First-principles data

half-Heusler NiScSb [F-43m, no. 216], (111) plane strained biaxially by +1%; rSCAN; volume: 18.9 Å³ per atom
AlBN2 [R3m, no. 160], (0001) plane strained biaxially by -1.5%; LDA; volume: 7.8 Å³ per atom
RuO2 [P42/mnm], +1% uniaxial strain along [001], other dimensions held; GFN1-xTB (tight binding); energy relative to the unstrained cell: 1.019 meV/atom; uniaxial stress, positive in tension: 3.193 GPa
CdCl2-type CdBr2 [R-3m], +4.5% uniaxial strain along [11-20]; PBE+D3(BJ); energy relative to the unstrained cell: 5.923 meV/atom; uniaxial stress, positive in tension: 1.468 GPa
TaP [P-6m2, no. 187], in the MoP lattice; r²SCAN; density of states within about 0.2 eV of the Fermi level: 0.140 states/eV per atom; Drude plasma energy (mean over directions): 2.503 eV; Drude plasma energy (in the basal plane): 2.291 eV; Drude plasma energy (along c): 2.881 eV; resistivity times mean free path, ρλ (mean over directions): 41.72 10⁻¹⁶ Ω m²; resistivity times mean free path, ρλ (in the basal plane): 49.38 10⁻¹⁶ Ω m²
VNbC [P3m1, no. 156]; GGA-PBEsol; density of states within about 0.2 eV of the Fermi level: 0.593 states/eV per atom; mean Fermi velocity: 2.362 10⁵ m/s; elastic constant C11: 428.6 GPa; elastic constant C12: 145.6 GPa; elastic constant C13: 124.8 GPa; elastic constant C33: 420.3 GPa
RuZr2B [P63/mmc, no. 194]; AM05; volume: 15.9 Å³ per atom
rutile GeO2 [P42/mnm, no. 136]; GGA-PBE; calculated smallest direct gap: 1.136 eV [experimental value: band gap 4.68 eV (rutile)]
NaK7O4 [P-43m, no. 215]; GGA-PBEsol; mean electron effective mass: 0.39 electron masses
wurtzite ZnS [P63mc]; PBEsol on HSE06 bands with spin–orbit coupling; electron mobility at 300 K (mean over directions): 455.9 cm²/(V s); electron mobility at 300 K (in the basal plane): 449.2 cm²/(V s); electron mobility at 300 K (along c): 469.5 cm²/(V s); electron mobility at 300 K (along the stress): 469.5 cm²/(V s); electron mobility at 300 K (across the stress, on average): 449.2 cm²/(V s); hole mobility at 300 K (mean over directions): 40.90 cm²/(V s) [experimental value: ZnS (phase not stated): electron mobility 165 cm²/(V s) (300 K, drift mobility), hole mobility 10 cm²/(V s) (300 K, high-purity); ZnS (wurtzite, P63mc): electron mobility 165 cm²/(V s) (along c, drift mobility); ZnS (α, wurtzite, P63mc): electron mobility 165 cm²/(V s) (in the basal plane)]
KTaO3 [Pm-3m], -2.4% biaxial strain in the (001) plane; WC (remark: doubtful); hole mass (harmonic mean over directions): 1.421 m_e
hcp Mg [P63/mmc, no. 194]; PBE+D3; resistivity times mean free path, ρλ (along c): 8.998 10⁻¹⁶ Ω m²